Calculated properties

## monolayer MoS2 on IrTe2
r2SCAN+rVV10 results
unrelaxed interfacial cleavage energy: 0.342 J m⁻²
interlayer spacing at the contact: 3.306 angstrom
ΔE$_{vac}$ on adding the sheet: -0.005 eV

## Ni$_2$Pd$_3$Pt$_3$ (Pmmm)
r2SCAN + SOC results
orbital moment μ$_L$ of Ni for spins parallel to the c axis: 0.060 μB
m$_{orb}$(Ni) for M ∥ b: 0.032 μB

## Nb$_2$S$_9$ (P-1)
HSE06 + SOC results
undoped electrical conductivity over relaxation time along the best-conducting direction at 900 K: 3e-05 ×10¹⁸ per Ω m s
undoped electrical conductivity over relaxation time along the second principal axis at 900 K: 1.6e-05 ×10¹⁸ per Ω m s
undoped σ/τ along the least conducting axis at 900 K: 1.5e-05 ×10¹⁸ per Ω m s

## Ruddlesden-Popper Sr$_3$Mn$_2$O$_7$
r2SCAN + SOC results
orbital moment μ$_L$ of Mn for spins parallel to the c axis: -0.016 μB
m$_{orb}$(Mn) for M ∥ [110]: -0.014 μB

## Rh(001) in contact with LiTaO$_3$(11−20)
r2SCAN+rVV10 with HSE06 band edges results
electron barrier height: 1.92 eV

## ZrCuGeAs (P4/nmm)
r2SCAN + SOC results
remark: The undoped crystal's own electrons and holes change the coefficient by 10 μV/K or more up to 10²¹ per cm³ at 300 K, up to 10²¹ at 600 K and up to 10²¹ at 900 K, and the second set's often at heavier doping and lower temperature too. Those values, of which some even have their sign reversed, hang on the overlap, and on giving electrons and holes the same relaxation time. r2SCAN can close a real gap
Seebeck coefficient at zero doping and T = 300 K: -8 uV/K

## Ba2MoF8 (C2/m)
r2SCAN+U results
E$_{hull}$: 34 meV/atom

## Ba2FeInO5 (Cmc21)
r2SCAN+U results
Ba a-axis RMS displacement at 298 K: 0.076 angstrom
b-axis RMS displacement of Ba at 298 K: 0.097 angstrom
square root of the c-axis mean-square displacement (MSD) of Ba at 298 K: 0.098 angstrom
Fe a-axis RMS displacement at 298 K: 0.069 angstrom
b-axis RMS displacement of Fe at 298 K: 0.090 angstrom
square root of the c-axis mean-square displacement (MSD) of Fe at 298 K: 0.085 angstrom

## FrFeSe$_2$ (C2/c)
r2SCAN + SOC results
m$_{orb}$(Fe) for M ∥ b: 0.067 μB
orbital magnetic moment of iron with spins along [1 0 0.96]: 0.071 μB

## Ca$_2$PtSn (P2$_1$/m)
r²SCAN results
EFG V$_{zz}$ (Pt): -41.8 ×10²¹ V/m²
η of the EFG at Pt: 0.17

## BSeF (P3m1), T/K = 300
r2SCAN+rVV10 results
median group velocity of heat-carrying phonons along the direction of highest thermal conductivity: 3.2 km/s

## rhombohedral perovskite LaAlO$_3$, substitutional silicon on the aluminum site next to the hydrogen interstitial
HSE06 results
remark: Si_Al–H_i(+2) is lower with its parts further apart
metastable trap level E$_t$ − E$_v$ (1+/2+): 5.12 eV
metastable trap depth E$_c$ − E$_t$ (1+/2+): 0.35 eV

## Mn$_2$B$_3$ (Cmcm)
r2SCAN + SOC results
MAE/V: 0.017 MJ/m³
magnetic anisotropy ΔE: 0.0021 meV per magnetic atom

## AuSbTe$_2$ (R-3m)
r2SCAN+rVV10 results
EFG V$_{zz}$ (Au): 2.10 ×10²¹ V/m²
η of the EFG at Au: 0.00
absolute value of eQV_zz/h at the gold nucleus: 27.8 MHz
highest nuclear quadrupole resonance frequency of gold: 13.9 MHz

## K3Sc2NpSe6 (C2/m)
r2SCAN+rVV10 results
cohesive energy per atom: 4.54 eV atom⁻¹
theoretical density: 4.66 g/cm^3

## ZrTiNb (I2$_1$2$_1$2$_1$)
r²SCAN results
nearest-neighbour spacing d(Nb–Nb): 2.61 angstrom
minimum Ti–Nb interatomic distance: 2.69 angstrom
minimum Zr–Ti interatomic distance: 3.11 angstrom

## Bi2NiRuO8 (Cmmm)
r²SCAN results
Θ$_{CW}$: -109 K

## Cu$_2$MgSn$_3$S$_8$ (R-3m), valence-band holes
HSE06 + SOC results
Seebeck coefficient at 300 K and a carrier concentration of 1e+18 cm⁻³: 679 uV/K
Seebeck coefficient at 300 K and a carrier concentration of 1e+19 cm⁻³: 481 uV/K
Seebeck coefficient at 300 K and a carrier concentration of 1e+20 cm⁻³: 287 uV/K
Seebeck coefficient at 300 K and a carrier concentration of 1e+21 cm⁻³: 113 uV/K

## In$_x$Al$_{1-x}$N (x = 0.25)–In$_x$Al$_{1-x}$N (x = 0.0625) heterointerface, (0001) orientation, at the in-plane lattice constant of GaN
HSE06 + SOC results
remark: this method failed a lab check: barrier for holes
band offset VBM(In$_{0.25}$Al$_{0.75}$N) − VBM(In$_{0.0625}$Al$_{0.9375}$N): 0.204 eV

## Sr$_2$V$_2$O$_7$ (C2/m), T/K = 300
r²SCAN results
lattice thermal conductivity along the a axis within a single 100 nm grain: 3.5 W/m·K
intragrain lattice thermal conductivity along b for a grain size of 100 nm: 1.8 W/m·K
intragranular κ$_{lat}$ along the c axis (grain size 100 nm): 2.1 W/m·K

## K$_2$P$_3$ (Fddd)
r2SCAN+rVV10 and r2SCAN results
hole polaron effective mass: 3.7 m_e

## CrH$_2$Br$_6$ (C2/c)
HSE06 results
maximum absolute local magnetic moment on Cr (atomic-sphere integration): 2.87 μB
maximum absolute local magnetic moment on Br (atomic-sphere integration): 0.32 μB

## CuNiPtS$_4$ (Imma)
r2SCAN + SOC results
m$_{orb}$(Cu) for M ∥ b: 0.004 μB
m$_{orb}$(Ni) for M ∥ b: 0.053 μB

## Mg14CoSb (P-6m2)
r²SCAN results
average atomic basin volume of cobalt from Bader analysis: 53.4 Å3
average atomic basin volume of antimony from Bader analysis: 49.8 Å3